First-principles data

At the GGA-PBEsol level, orthorhombic IrRu2 (Cmcm, #63) shows a ρ of 16.08 g/cm^3 and a total density of states (TDOS) at E_F of 0.89 per eV per atom.
At the r²SCAN level, orthorhombic RuSc2B2 (Cmmm, #65) shows a ρ of 5.55 g/cm^3, a formation energy with respect to competing phases of 65 meV per atom, a cohesion energy of 6.05 eV/atom and a total density of states (TDOS) at E_F of 0.33 per eV per atom.
According to r²SCAN, TiVTc2 (P4/mmm) has a ρ of 8.63 g/cm^3, a formation energy with respect to competing phases of -5 meV per atom, a cohesion energy of 5.98 eV/atom and a total density of states (TDOS) at E_F of 0.65 per eV per atom.
At the rev-vdW-DF2 level, CAsOF7 (Cm) shows a ρ of 2.79 g/cm^3 and a formation energy with respect to competing phases of 26 meV per atom.